crystal & space group & functional & D(E) averaged from about 0.2 eV below to about 0.2 eV above EF [states/eV per atom] & maximum spin magnetic moment on a single atom [Bohr magnetons] \\
\hline
BiRuAl2O6 & R3, rhombohedral & SCAN & 0.592 & 0.000 \\